Relaxed structures from a DFT study of the reaction N-H* + CoCp(CO)2 → N-Co(CO)2* + CpH (first ligand exchange) on β-Si3N4(0001) with 6.0 NH2 and 6.0 NH per nm²

They can include metastable forms and reference structures, such as a clean host or a free molecule. Learned potentials proposed many of the starting structures, and made any amorphous part.

A slab (C2CoH44N69O2Si45, net moment 2 μB), relaxed in r2SCAN+rVV10 with the first 60 atoms held:
163
Lattice="13.1581 0 0 -6.5791 11.3953 0 0 0 27.5" pbc="T T F"
H 10.907 0.976 6
H 6.859 1.361 6
H 1.971 1.461 6
H 4.328 4.775 6
H 0.28 5.159 6
H 8.55 5.26 6
H -2.251 8.573 6
H 6.859 8.958 6
H 1.971 9.058 6
H 4.546 1.866 6.36
H -0.657 2.727 6.36
H 9.269 3.005 6.359
H -2.033 5.664 6.36
H 5.922 6.525 6.36
H 2.689 6.803 6.359
H 4.546 9.463 6.36
H -0.657 10.323 6.36
H -3.89 10.602 6.359
N 8.772 0 7.197
Si 10.487 0.212 7.197
Si 7.731 1.379 7.197
Si 1.52 2.207 7.197
N -0.203 2.392 7.197
N 4.609 2.426 7.197
N 8.752 2.779 7.197
N 2.193 3.798 7.197
Si 3.908 4.011 7.197
Si 1.152 5.177 7.197
Si 8.099 6.006 7.197
N -1.97 6.225 7.197
N 6.376 6.191 7.197
N 2.173 6.577 7.197
N -4.386 7.597 7.197
Si -2.672 7.809 7.197
Si 7.731 8.975 7.197
Si 1.52 9.804 7.197
N -0.203 9.989 7.197
N 4.609 10.023 7.197
N -4.406 10.375 7.197
N 4.386 0 8.649
N 10.985 1.02 8.649
N 1.97 1.372 8.649
N 6.783 1.406 8.649
Si 5.059 1.591 8.649
Si -1.152 2.42 8.649
Si 9.251 3.586 8.649
N -2.193 3.799 8.649
N 4.406 4.818 8.649
N 0.203 5.205 8.649
N 8.549 5.171 8.649
Si -1.52 5.389 8.649
Si 5.427 6.218 8.649
Si 2.672 7.384 8.649
N 4.386 7.597 8.649
N -2.173 8.617 8.649
N 1.97 8.969 8.649
N 6.782 9.003 8.649
Si 5.059 9.188 8.649
Si -1.152 10.017 8.649
Si -3.908 11.183 8.649
N 8.772 0 10.128
Si 10.499 0.197 10.104
Si 7.742 1.392 10.1
Si 1.505 2.208 10.1
N -0.218 2.396 10.093
N 4.617 2.411 10.093
N 8.756 2.798 10.095
N 2.193 3.798 10.131
Si 3.914 3.997 10.099
Si 1.158 5.188 10.101
Si 8.087 6.009 10.102
N -1.962 6.214 10.095
N 6.362 6.191 10.094
N 2.183 6.588 10.093
N -4.386 7.601 10.136
Si -2.665 7.799 10.103
Si 7.73 8.988 10.104
Si 1.51 9.807 10.093
N -0.216 9.983 10.095
N 4.616 10.005 10.103
N -4.398 10.388 10.094
N 10.978 1.014 11.548
Si 5.082 1.581 11.55
Si 2.677 7.396 11.549
N 1.962 8.969 11.543
Si -3.902 11.2 11.549
N 1.96 1.376 11.552
N 6.799 1.42 11.554
Si -1.169 2.406 11.553
Si 9.246 3.606 11.557
N -2.193 3.803 11.648
N 4.414 4.799 11.552
N 0.216 5.228 11.557
N 8.531 5.182 11.559
Si -1.506 5.388 11.557
Si 5.415 6.21 11.551
N -2.164 8.597 11.563
N 6.788 9.014 11.561
Si 5.055 9.214 11.609
Si -1.151 9.998 11.561
N -2.182 11.388 11.648
N 4.389 7.596 11.656
N -0.149 2.426 12.926
N 4.565 2.44 12.93
N 8.749 2.745 12.945
N 6.423 6.219 12.936
N -2.024 6.251 12.942
N 2.187 6.52 12.941
N -0.132 10.013 12.944
N -4.392 10.326 12.934
Si 10.51 0.2 13.023
Si 7.73 1.377 13.016
Si 1.541 2.209 13.013
Si 3.902 4.009 13.007
Si 1.146 5.158 13.017
Si 8.116 6.007 13.025
Si -2.685 7.824 13.024
Si 7.733 8.969 12.997
Si 1.574 9.839 12.979
N 4.552 10.034 12.992
N 8.784 0.021 13.18
N 2.197 3.8 13.176
N 8.763 7.601 13.196
H 4.148 1.811 13.615
H 9.535 2.653 13.592
H -0.492 3.098 13.611
H -2.442 5.616 13.621
H 2.973 6.425 13.586
H -3.629 10.264 13.608
H -0.457 10.72 13.605
H 6.022 6.808 13.66
N 10.905 1.202 14.385
N 6.725 1.288 14.423
N 2.109 1.385 14.422
N 4.355 4.891 14.415
N 0.148 5.095 14.424
N 8.672 5.183 14.435
H 1.79 7.975 14.36
N -2.246 8.737 14.424
N 2.101 8.945 14.411
H -1.269 8.967 14.54
N 6.744 9.053 14.452
H 1.835 0.423 14.554
H 11.875 1.418 14.556
H 6.051 2.028 14.559
H 8.398 4.218 14.555
H 5.338 5.038 14.589
H -0.532 5.83 14.554
H 6.473 10.014 14.632
Co 4.295 8.975 14.661
H 10.417 0.991 15.242
H 1.71 9.369 15.246
H 7.231 1.094 15.277
H 2.051 1.914 15.28
H 3.872 4.631 15.264
H 0.633 4.879 15.284
H 8.613 5.705 15.297
H -2.66 8.417 15.288
H 7.246 8.706 15.263
C 4.438 7.529 15.746
C 4.241 10.05 16.103
O 4.6 6.84 16.653
O 4.105 10.647 17.076

A slab (C2CoH44N69O2Si45), relaxed in r2SCAN+rVV10 with the first 60 atoms held:
163
Lattice="13.1581 0 0 -6.5791 11.3953 0 0 0 27.5" pbc="T T F"
H 10.907 0.976 6
H 6.859 1.361 6
H 1.971 1.461 6
H 4.328 4.775 6
H 0.28 5.159 6
H 8.55 5.26 6
H -2.251 8.573 6
H 6.859 8.958 6
H 1.971 9.058 6
H 4.546 1.866 6.36
H -0.657 2.727 6.36
H 9.268 3.005 6.359
H -2.033 5.664 6.36
H 5.922 6.525 6.36
H 2.69 6.803 6.359
H 4.546 9.463 6.36
H -0.657 10.323 6.36
H -3.89 10.602 6.359
N 8.772 0 7.197
Si 10.487 0.212 7.197
Si 7.731 1.378 7.197
Si 1.52 2.207 7.197
N -0.203 2.392 7.197
N 4.609 2.426 7.197
N 8.752 2.779 7.197
N 2.193 3.798 7.197
Si 3.908 4.011 7.197
Si 1.152 5.177 7.197
Si 8.099 6.006 7.197
N -1.97 6.225 7.197
N 6.376 6.19 7.197
N 2.173 6.577 7.197
N -4.386 7.597 7.197
Si -2.672 7.809 7.197
Si 7.731 8.975 7.197
Si 1.52 9.804 7.197
N -0.203 9.989 7.197
N 4.609 10.023 7.197
N -4.406 10.375 7.197
N 4.386 0 8.649
N 10.985 1.02 8.649
N 1.97 1.372 8.649
N 6.782 1.406 8.649
Si 5.059 1.591 8.649
Si -1.152 2.42 8.649
Si 9.251 3.586 8.649
N -2.193 3.798 8.649
N 4.406 4.818 8.649
N 0.203 5.205 8.649
N 8.549 5.171 8.649
Si -1.52 5.39 8.649
Si 5.427 6.218 8.649
Si 2.672 7.384 8.649
N 4.386 7.597 8.649
N -2.173 8.617 8.649
N 1.97 8.969 8.649
N 6.782 9.003 8.649
Si 5.059 9.188 8.649
Si -1.152 10.017 8.649
Si -3.908 11.183 8.649
N 8.77 0.004 10.124
Si 10.494 0.205 10.1
Si 7.739 1.395 10.102
Si 1.508 2.204 10.103
N -0.214 2.401 10.09
N 4.612 2.401 10.099
N 8.75 2.804 10.098
N 2.192 3.796 10.134
Si 3.914 3.993 10.101
Si 1.155 5.186 10.103
Si 8.088 6.01 10.103
N -1.961 6.218 10.096
N 6.364 6.189 10.092
N 2.179 6.584 10.089
N -4.384 7.602 10.139
Si -2.663 7.803 10.107
Si 7.732 8.987 10.098
Si 1.511 9.81 10.089
N -0.218 9.977 10.105
N 4.611 10.014 10.092
N -4.396 10.387 10.102
N 10.976 1.034 11.533
Si -1.166 2.421 11.546
N 4.413 4.798 11.55
Si 5.411 6.21 11.542
Si 2.682 7.391 11.539
N 1.99 8.974 11.526
N 6.771 9.002 11.536
N 1.966 1.37 11.557
N 6.794 1.408 11.555
Si 5.075 1.568 11.559
Si 9.241 3.613 11.56
N -2.196 3.813 11.648
N 0.213 5.237 11.561
N 8.527 5.191 11.566
Si -1.51 5.397 11.562
N 4.389 7.597 11.627
N -2.17 8.597 11.576
Si 5.04 9.216 11.587
Si -1.129 9.981 11.591
Si -3.909 11.186 11.572
N -2.18 11.366 11.69
N -0.143 2.436 12.915
N 4.569 2.44 12.933
N 8.732 2.759 12.947
N 6.409 6.22 12.932
N -2.045 6.257 12.946
N 2.195 6.525 12.939
Si 10.52 0.243 13.015
Si 7.726 1.382 13.018
Si 1.545 2.216 13.013
Si 3.908 4.009 13.01
Si 1.15 5.165 13.018
Si 8.098 6.005 13.036
Si -2.71 7.829 13.035
Si 7.676 8.952 12.981
Si 1.65 9.844 12.967
N -0.073 9.962 12.973
N 4.571 10.079 12.959
N -4.45 10.317 12.961
N 8.799 0.041 13.167
N 2.201 3.806 13.172
N 8.731 7.61 13.219
H 4.159 1.816 13.627
H 9.519 2.664 13.596
H -0.49 3.099 13.607
H -2.448 5.614 13.627
H 2.998 6.419 13.563
H -3.682 10.233 13.629
H -0.395 10.672 13.636
H 5.948 6.727 13.682
H 2.053 7.996 14.332
N 6.731 1.265 14.426
N 10.895 1.271 14.361
N 2.112 1.4 14.425
N 4.355 4.882 14.42
N 0.149 5.104 14.422
N 8.648 5.188 14.447
N -2.271 8.75 14.427
N 2.378 8.964 14.359
N 6.558 9.049 14.406
H 11.871 1.446 14.546
H 1.835 0.442 14.573
H 6.055 1.998 14.588
H 8.392 4.22 14.576
H 5.332 5.005 14.639
H -0.524 5.846 14.552
H -1.293 8.967 14.553
Co 4.441 8.975 14.551
H 6.5 10.03 14.67
H 10.426 1.007 15.216
H 6.978 8.572 15.2
H 2.057 9.381 15.23
H 7.237 1.04 15.272
H 2.073 1.937 15.279
H 3.819 4.698 15.254
H 0.631 4.888 15.283
H 8.625 5.711 15.31
H -2.701 8.457 15.293
C 4.397 7.679 15.697
C 4.324 10.214 16.005
O 4.367 6.907 16.559
O 3.492 10.439 16.793

A slab (C2CoH44N69O2Si45), relaxed in r2SCAN+rVV10 with the first 60 atoms held:
163
Lattice="13.1581 0 0 -6.5791 11.3953 0 0 0 27.5" pbc="T T F"
H 10.907 0.976 6
H 6.859 1.361 6
H 1.971 1.461 6
H 4.328 4.775 6
H 0.28 5.159 6
H 8.55 5.26 6
H -2.251 8.573 6
H 6.859 8.958 6
H 1.971 9.058 6
H 4.546 1.866 6.36
H -0.657 2.727 6.36
H 9.268 3.005 6.359
H -2.033 5.664 6.36
H 5.922 6.525 6.36
H 2.69 6.803 6.359
H 4.546 9.463 6.36
H -0.657 10.323 6.36
H -3.89 10.602 6.359
N 8.772 0 7.197
Si 10.487 0.212 7.197
Si 7.731 1.378 7.197
Si 1.52 2.207 7.197
N -0.203 2.392 7.197
N 4.609 2.426 7.197
N 8.752 2.779 7.197
N 2.193 3.798 7.197
Si 3.908 4.011 7.197
Si 1.152 5.177 7.197
Si 8.099 6.006 7.197
N -1.97 6.225 7.197
N 6.376 6.19 7.197
N 2.173 6.577 7.197
N -4.386 7.597 7.197
Si -2.672 7.809 7.197
Si 7.731 8.975 7.197
Si 1.52 9.804 7.197
N -0.203 9.989 7.197
N 4.609 10.023 7.197
N -4.406 10.375 7.197
N 4.386 0 8.649
N 10.985 1.02 8.649
N 1.97 1.372 8.649
N 6.782 1.406 8.649
Si 5.059 1.591 8.649
Si -1.152 2.42 8.649
Si 9.251 3.586 8.649
N -2.193 3.798 8.649
N 4.406 4.818 8.649
N 0.203 5.205 8.649
N 8.549 5.171 8.649
Si -1.52 5.39 8.649
Si 5.427 6.218 8.649
Si 2.672 7.384 8.649
N 4.386 7.597 8.649
N -2.173 8.617 8.649
N 1.97 8.969 8.649
N 6.782 9.003 8.649
Si 5.059 9.188 8.649
Si -1.152 10.017 8.649
Si -3.908 11.183 8.649
N 8.771 0.002 10.126
Si 10.497 0.201 10.103
Si 7.74 1.393 10.101
Si 1.506 2.206 10.102
N -0.216 2.398 10.092
N 4.614 2.406 10.096
N 8.753 2.8 10.096
N 2.193 3.797 10.133
Si 3.914 3.995 10.1
Si 1.157 5.187 10.102
Si 8.087 6.009 10.102
N -1.961 6.216 10.095
N 6.363 6.19 10.094
N 2.182 6.586 10.091
N -4.385 7.601 10.137
Si -2.664 7.801 10.105
Si 7.731 8.987 10.1
Si 1.511 9.809 10.092
N -0.217 9.98 10.1
N 4.615 10.009 10.099
N -4.397 10.387 10.098
N 10.975 1.025 11.541
Si -1.168 2.413 11.55
Si 5.413 6.211 11.548
Si 2.681 7.395 11.544
N 1.975 8.972 11.536
N 6.781 9.006 11.548
N 1.962 1.372 11.555
N 6.796 1.414 11.554
Si 5.079 1.575 11.554
Si 9.244 3.608 11.558
N -2.194 3.808 11.648
N 4.414 4.799 11.552
N 0.215 5.231 11.559
N 8.529 5.186 11.562
Si -1.507 5.392 11.559
N 4.39 7.598 11.644
N -2.167 8.597 11.569
Si 5.049 9.217 11.603
Si -1.142 9.991 11.574
Si -3.906 11.193 11.56
N -2.182 11.378 11.667
N -0.146 2.431 12.921
N 4.567 2.44 12.931
N 8.74 2.751 12.945
N 6.417 6.218 12.934
N -2.031 6.253 12.944
N 2.193 6.519 12.938
N -4.419 10.32 12.947
Si 10.515 0.222 13.022
Si 7.728 1.378 13.017
Si 1.543 2.212 13.013
Si 3.906 4.009 13.009
Si 1.149 5.16 13.016
Si 8.108 6.004 13.03
Si -2.694 7.825 13.028
Si 7.71 8.957 12.985
Si 1.607 9.839 12.976
N -0.107 9.992 12.956
N 4.57 10.062 12.981
N 8.791 0.029 13.177
N 2.2 3.802 13.175
N 8.751 7.602 13.205
H 4.154 1.813 13.621
H 9.527 2.658 13.592
H -0.489 3.103 13.607
H -2.443 5.614 13.623
H 2.988 6.421 13.573
H -3.652 10.245 13.616
H -0.431 10.701 13.618
H 5.982 6.758 13.676
H 1.913 7.969 14.332
N 10.898 1.245 14.371
N 6.726 1.279 14.424
N 2.111 1.391 14.423
N 4.355 4.886 14.419
N 0.15 5.099 14.423
N 8.662 5.183 14.44
N -2.257 8.742 14.425
N 2.218 8.942 14.382
N 6.663 9.05 14.428
H 11.869 1.451 14.548
H -1.279 8.968 14.543
H 1.841 0.429 14.561
H 6.053 2.017 14.57
H 8.395 4.218 14.566
H 5.334 5.021 14.62
H -0.526 5.837 14.552
Co 4.405 9.011 14.649
H 6.54 10.033 14.658
H 10.413 1.027 15.228
H 7.116 8.612 15.225
H 1.859 9.349 15.24
H 7.232 1.072 15.275
H 2.064 1.922 15.28
H 3.84 4.671 15.26
H 0.636 4.886 15.283
H 8.625 5.707 15.303
H -2.674 8.432 15.291
C 4.41 7.624 15.74
C 4.264 10.157 16.032
O 4.43 6.889 16.631
O 3.935 10.649 17.024

A slab (C2CoH44N69O2Si45), relaxed in r2SCAN+rVV10 with the first 60 atoms held:
163
Lattice="13.1581 0 0 -6.5791 11.3953 0 0 0 27.5" pbc="T T F"
H 10.907 0.976 6
H 6.859 1.361 6
H 1.971 1.461 6
H 4.328 4.775 6
H 0.28 5.159 6
H 8.55 5.26 6
H -2.251 8.573 6
H 6.859 8.958 6
H 1.971 9.058 6
H 4.546 1.866 6.36
H -0.657 2.727 6.36
H 9.268 3.005 6.359
H -2.033 5.664 6.36
H 5.922 6.525 6.36
H 2.69 6.803 6.359
H 4.546 9.463 6.36
H -0.657 10.323 6.36
H -3.89 10.602 6.359
N 8.772 0 7.197
Si 10.487 0.212 7.197
Si 7.731 1.378 7.197
Si 1.52 2.207 7.197
N -0.203 2.392 7.197
N 4.609 2.426 7.197
N 8.752 2.779 7.197
N 2.193 3.798 7.197
Si 3.908 4.011 7.197
Si 1.152 5.177 7.197
Si 8.099 6.006 7.197
N -1.97 6.225 7.197
N 6.376 6.19 7.197
N 2.173 6.577 7.197
N -4.386 7.597 7.197
Si -2.672 7.809 7.197
Si 7.731 8.975 7.197
Si 1.52 9.804 7.197
N -0.203 9.989 7.197
N 4.609 10.023 7.197
N -4.406 10.375 7.197
N 4.386 0 8.649
N 10.985 1.02 8.649
N 1.97 1.372 8.649
N 6.782 1.406 8.649
Si 5.059 1.591 8.649
Si -1.152 2.42 8.649
Si 9.251 3.586 8.649
N -2.193 3.798 8.649
N 4.406 4.818 8.649
N 0.203 5.205 8.649
N 8.549 5.171 8.649
Si -1.52 5.39 8.649
Si 5.427 6.218 8.649
Si 2.672 7.384 8.649
N 4.386 7.597 8.649
N -2.173 8.617 8.649
N 1.97 8.969 8.649
N 6.782 9.003 8.649
Si 5.059 9.188 8.649
Si -1.152 10.017 8.649
Si -3.908 11.183 8.649
N 8.771 0 10.129
Si 10.492 0.199 10.102
Si 7.737 1.39 10.102
Si 1.507 2.208 10.102
N -0.218 2.393 10.096
N 4.617 2.412 10.096
N 8.759 2.792 10.095
N 2.193 3.799 10.129
Si 3.915 3.998 10.103
Si 1.16 5.188 10.098
Si 8.085 6.007 10.102
N -1.963 6.211 10.095
N 6.36 6.19 10.095
N 2.181 6.591 10.096
N -4.386 7.597 10.13
Si -2.665 7.798 10.103
Si 7.738 8.987 10.103
Si 1.505 9.805 10.102
N -0.22 9.988 10.095
N 4.618 10.01 10.095
N -4.398 10.39 10.096
N 10.986 1.002 11.555
N 1.953 1.378 11.556
N 6.795 1.419 11.557
Si 5.076 1.587 11.558
Si -1.167 2.406 11.552
Si 9.243 3.601 11.557
N 4.41 4.801 11.557
N 0.215 5.219 11.552
N 8.532 5.176 11.556
Si -1.507 5.384 11.555
Si 5.416 6.205 11.558
Si 2.67 7.406 11.554
N 4.388 7.598 11.647
N -2.166 8.597 11.559
N 1.952 8.975 11.557
N 6.797 9.015 11.557
Si 5.078 9.185 11.557
Si -1.163 10.005 11.558
Si -3.913 11.199 11.559
N 4.386 0 11.651
N 10.964 3.797 11.651
N -0.154 2.415 12.93
N 4.566 2.455 12.939
N 8.752 2.724 12.938
N -2.022 6.243 12.944
N 6.42 6.212 12.94
N 2.182 6.526 12.936
N -0.156 10.015 12.939
N 4.566 10.051 12.937
N -4.408 10.324 12.94
Si 10.476 0.226 13.021
Si 7.722 1.362 13.022
Si 1.541 2.207 13.023
Si 3.902 4.027 13.024
Si 1.162 5.163 13.001
Si 8.114 6.006 13.021
Si -2.683 7.825 13.022
Si 7.722 8.96 13.023
Si 1.539 9.805 13.024
N 8.772 0.001 13.183
N 2.193 3.798 13.172
N -4.386 7.596 13.181
H 4.161 1.823 13.629
H 9.503 2.692 13.625
H -2.473 5.613 13.609
H 2.931 6.485 13.627
H 6.076 6.882 13.628
H 4.157 9.418 13.624
H -3.659 10.291 13.63
H -0.498 10.688 13.624
H -0.563 2.968 13.675
N 10.927 1.12 14.432
N 6.724 1.29 14.429
N 2.1 1.392 14.436
N 4.321 4.928 14.433
N 8.684 5.176 14.425
H -0.509 6.002 14.384
N -2.238 8.719 14.429
N 6.724 8.884 14.43
N 2.102 8.976 14.43
N 0.206 5.275 14.462
H 1.782 0.449 14.605
H 11.914 1.223 14.616
H 6.062 2.038 14.579
H 8.365 4.23 14.572
H 5.295 5.126 14.608
H 1.788 8.03 14.59
H -1.26 8.93 14.564
H 6.059 9.63 14.577
H 10.446 0.836 15.274
H 7.209 1.05 15.282
H 2.076 1.954 15.276
H 3.835 4.654 15.276
H 8.645 5.715 15.279
H -2.669 8.403 15.286
H 7.212 8.652 15.283
H 2.079 9.52 15.281
Co 0.523 4.392 15.935
C -0.131 3.012 16.693
O -0.596 2.081 17.188
C 1.603 4.593 17.236
O 2.355 4.751 18.094

A slab (C2CoH44N69O2Si45, net moment 2 μB), relaxed in r2SCAN+rVV10 with the first 60 atoms held:
163
Lattice="13.1581 0 0 -6.5791 11.3953 0 0 0 27.5" pbc="T T F"
H 10.907 0.976 6
H 6.859 1.361 6
H 1.971 1.461 6
H 4.328 4.775 6
H 0.28 5.159 6
H 8.55 5.26 6
H -2.251 8.573 6
H 6.859 8.958 6
H 1.971 9.058 6
H 4.546 1.866 6.36
H -0.657 2.727 6.36
H 9.268 3.005 6.359
H -2.033 5.664 6.36
H 5.922 6.525 6.36
H 2.69 6.803 6.359
H 4.546 9.463 6.36
H -0.657 10.323 6.36
H -3.89 10.602 6.359
N 8.772 0 7.197
Si 10.487 0.212 7.197
Si 7.731 1.378 7.197
Si 1.52 2.207 7.197
N -0.203 2.392 7.197
N 4.609 2.426 7.197
N 8.752 2.779 7.197
N 2.193 3.798 7.197
Si 3.908 4.011 7.197
Si 1.152 5.177 7.197
Si 8.099 6.006 7.197
N -1.97 6.225 7.197
N 6.376 6.19 7.197
N 2.173 6.577 7.197
N -4.386 7.597 7.197
Si -2.672 7.809 7.197
Si 7.731 8.975 7.197
Si 1.52 9.804 7.197
N -0.203 9.989 7.197
N 4.609 10.023 7.197
N -4.406 10.375 7.197
N 4.386 0 8.649
N 10.985 1.02 8.649
N 1.97 1.372 8.649
N 6.782 1.406 8.649
Si 5.059 1.591 8.649
Si -1.152 2.42 8.649
Si 9.251 3.586 8.649
N -2.193 3.798 8.649
N 4.406 4.818 8.649
N 0.203 5.205 8.649
N 8.549 5.171 8.649
Si -1.52 5.39 8.649
Si 5.427 6.218 8.649
Si 2.672 7.384 8.649
N 4.386 7.597 8.649
N -2.173 8.617 8.649
N 1.97 8.969 8.649
N 6.782 9.003 8.649
Si 5.059 9.188 8.649
Si -1.152 10.017 8.649
Si -3.908 11.183 8.649
N 8.771 0.001 10.131
Si 10.492 0.2 10.101
Si 7.738 1.391 10.102
Si 1.505 2.208 10.103
N -0.219 2.39 10.096
N 4.617 2.415 10.093
N 8.761 2.792 10.095
N 2.193 3.798 10.147
Si 3.914 3.999 10.106
Si 1.159 5.19 10.103
Si 8.084 6.005 10.103
N -1.961 6.21 10.096
N 6.358 6.183 10.096
N 2.182 6.59 10.092
N -4.387 7.596 10.131
Si -2.665 7.796 10.102
Si 7.738 8.988 10.102
Si 1.505 9.805 10.102
N -0.22 9.989 10.095
N 4.617 10.011 10.094
N -4.401 10.392 10.095
Si 2.672 7.404 11.549
N 4.386 0.002 11.648
N 10.988 1 11.557
N 1.953 1.383 11.559
N 6.793 1.423 11.557
Si 5.074 1.589 11.554
Si -1.163 2.402 11.556
Si 9.248 3.599 11.558
N 4.4 4.8 11.565
N 0.22 5.215 11.556
N 8.534 5.172 11.556
Si -1.501 5.383 11.558
Si 5.413 6.206 11.557
N 4.389 7.598 11.642
N -2.168 8.599 11.556
N 1.952 8.974 11.554
N 6.795 9.017 11.555
Si 5.076 9.185 11.555
Si -1.164 10.005 11.556
Si -3.911 11.2 11.557
N -2.189 3.794 11.654
N -0.152 2.407 12.939
N 4.547 2.456 12.931
N 8.755 2.72 12.938
N -2.025 6.248 12.934
N 6.428 6.226 12.93
N 2.189 6.52 12.922
N -0.159 10.015 12.937
N 4.56 10.047 12.937
N -4.4 10.311 12.93
Si 10.472 0.223 13.02
Si 7.721 1.36 13.02
Si 1.542 2.197 13.032
Si 3.899 4.033 13.04
Si 1.124 5.195 13.039
Si 8.121 6.006 13.018
Si -2.681 7.823 13.019
Si 7.723 8.955 13.018
Si 1.535 9.8 13.021
N -4.385 7.595 13.184
N 2.189 11.392 13.184
N 2.176 3.802 13.288
H 4.151 1.809 13.611
H 9.508 2.68 13.623
H -0.524 3.046 13.638
H -2.436 5.617 13.621
H 2.922 6.506 13.629
H 6.088 6.902 13.614
H 4.149 9.412 13.62
H -3.64 10.261 13.608
H -0.502 10.685 13.623
N 10.918 1.122 14.427
N 2.131 1.328 14.398
N 6.716 1.298 14.425
N 4.391 4.936 14.418
N 8.675 5.172 14.426
N -2.241 8.724 14.427
N 6.723 8.891 14.425
N 2.091 8.966 14.427
H 5.373 5.149 14.513
N 0.21 5.205 14.476
H 1.845 0.374 14.553
H 11.904 1.273 14.575
H 6.065 2.056 14.565
H 8.362 4.222 14.562
H -0.537 5.881 14.568
H 1.762 8.023 14.583
H -1.259 8.918 14.567
H 6.055 9.635 14.562
H 2.325 1.829 15.25
H 10.475 0.806 15.28
H 7.205 1.071 15.28
H 3.975 4.67 15.297
H 8.615 5.706 15.282
H -2.676 8.4 15.28
H 7.212 8.67 15.281
H 2.06 9.509 15.279
Co 1.008 4.158 15.751
C 0.304 2.645 16.459
O -0.172 1.744 16.983
C 2.316 4.463 16.955
O 3.063 4.666 17.803
